* NbHf2C3(10-10) slab [No. 164], 5.6 Å slab: r2SCAN+SOC (remark: doubtful: the average over energy may be far from the value at the Fermi level itself, and can even change the other way) density of states N(E) averaged over approximately E_F ± 0.2 eV 0.304 states/eV per atom
* Ti2NaO4 [No. 227], neutral titanium vacancy defect (Vac_Ti), 28-atom simulation cell, with respect to the elemental phases: PET-OMat-S (machine-learned potential) formation enthalpy 2.88 eV
* SrLiP(11-20) slab [No. 194], 4.3 Å slab: DFT-r2SCAN calculated E_g 0.79 eV
* Nb3Ti5CN7 [No. 8], molybdenum substitutional on niobium (Mo_Nb) (site 2 of 2), 1 in every 6 substituted: DFT-PBEsol density of states N(E) averaged over approximately E_F ± 0.4 eV 0.407 states/eV per atom
* CuCoTi6(100) slab [No. 139], 4.2 Å slab: DFT-HSE06 work function Φ 4.01 eV
* Ni3CuBa2P8 [No. 115]: DFT-PBEsol formation enthalpy -0.68 eV atom⁻¹
* ordered W0.25Mo0.75S0.75Te1.25 [No. 6], neutral sulfur vacancy defect (Vac_S) (site 2 of 3), 24-atom simulation cell, with respect to the elemental phases: rev-vdW-DF2 (remark: doubtful: it includes the strain energy of another functional's geometry) formation enthalpy 3.64 eV
* monoclinic indium germanate, molybdenum substitutional on indium (Mo_In), 1 in every 6 substituted: DFT-HSE06 cell parameter a 6.664 angstrom, b 8.842 angstrom, c-axis length 4.929 angstrom, mean dopant-site bond length (CN = 6) 2.117 angstrom, relative variation of the volume per atom -0.597 %
* ordered Sr0.5Ca0.5Al2O4 [No. 44], neutral interstitial aluminum (Al_i), 42-atom simulation cell, with respect to the elemental phases: MS1 (remark: doubtful: it includes the strain energy of another functional's geometry) formation enthalpy 4.30 eV
* PdAuSb2 [P-3m1], (10-10) surface, 7.4 Å film: LDA+SOC work function Φ 4.93 eV
* BaMg2Ga6 [Immm]: PET-OMat-S (machine-learned potential) Hill shear modulus 25.68 GPa, E_Hill 64.33 GPa, Poisson's ratio (Voigt–Reuss–Hill average) 0.253, isotropic aggregate V_P 3.980 km/s, S-wave velocity of the polycrystalline material 2.290 km/s, Debye temperature from elastic wave velocities 267.2 K
* In2Mg6N(111) slab [No. 225], 5.1 Å slab: DFT (LDA) work function Φ 4.19 eV
* NiWSi(001) slab [No. 62], 10.4 Å slab: DFT-HSE06 work function Φ 4.57 eV
* NbAsSe5, titanium substitutional on niobium (Ti_Nb) in a sheet, 1 in every 4 substituted: TM density of states N(E) averaged over approximately E_F ± 0.4 eV 0.344 states/eV per atom
* RuCaO4 [No. 141], magnesium substitutional on calcium (Mg_Ca), 1 in every 6 substituted: DFT-r2SCAN cell parameter a 7.294 angstrom, c-axis length 6.465 angstrom, mean dopant-site bond length (CN = 8) 2.331 angstrom, relative variation of the volume per atom -2.587 %
* Ca2RhN2 [I4/mmm]: DFT-r2SCAN formation enthalpy -0.71 eV atom⁻¹
* YScGe2 [Pmc21], neutral Ge vacancy (next to 2 Ge, 4 Sc and 3 Y), 32-atom cell, from the pure elements: DFT-r2SCAN formation enthalpy 2.28 eV
* MnCa2I6, 2D sheet: DFT-HSE06 calculated maximum bandgap in the neighbourhood of the Fermi energy 4.327 eV, calculated occupied-unoccupied gap 4.327 eV, largest local magnetic moment (spin contribution) 4.726 μ_B
* ZnSr2PAs(110) slab [No. 36], 4.1 Å slab: PET-OMAD-S+D3(BJ) (machine-learned potential) E_surf 0.99 J/m^2
* TiTaSn [I4/mmm], (001) surface, 14.6 Å film: DFT-PBEsol E_surf 0.99 J/m^2
* ZnPt8Sr3 [No. 8], neutral platinum vacancy defect (Vac_Pt) (site 1 of 4), 36-atom simulation cell, with respect to the elemental phases: DFT-HSE06 (remark: doubtful: it includes the strain energy of another functional's geometry) formation enthalpy 1.60 eV
* Pt3In8Ga [Pm-3m], Ni substituting for Pt, 1 in 6: DFT-PBEsol energy of substitution 1.05 eV
* PdTe5 [No. 10]: r2SCAN+SOC (remark: doubtful: it includes the strain energy of another functional's geometry) formation enthalpy -0.13 eV atom⁻¹
* ordered Hf1.5Ti0.5N [No. 38], neutral nitrogen vacancy defect (Vac_N) (next to 4 Hf and 2 Ti), 24 atoms per supercell: DFT (LDA) density of states N(E) averaged over approximately E_F ± 0.4 eV 0.559 states/eV per atom
* Sn4AgNi2(10-11) slab [No. 166], 10.9 Å slab: BEEF-vdW (remark: doubtful: it includes the strain energy of another functional's geometry) E_surf 0.69 J/m^2
* Pd2Pt3Ba8(110) slab [No. 12], 22.9 Å slab: DFT-r2SCAN avg. NN distance r_NN 3.093 angstrom, vertical distance between the film's topmost and bottommost nuclei 21.36 angstrom, minimum nearest-neighbour distance 2.988 angstrom
* CdCs2GeSO3 [No. 1]: DFT-HSE06 formation enthalpy -1.44 eV atom⁻¹
* Rb2CoI4 [P21/m]: r2SCAN+rVV10 largest local magnetic moment (spin contribution) 2.490 μ_B
* TaNO [No. 109]: r2SCAN+rVV10 formation enthalpy -2.14 eV atom⁻¹
* Ag3Co4Ir [No. 156]: DFT-r2SCAN total magnetic moment per atom 1.00 μB per atom
* Pt3ZrSe5Te3 [No. 156], bromine substitutional on selenium (Br_Se) (site 5 of 5), 1 in every 15 substituted: TM density of states N(E) averaged over approximately E_F ± 0.4 eV 0.375 states/eV per atom
* La5NO2S4 [C2/m]: DFT-PBEsol m_e* 1.08 mₑ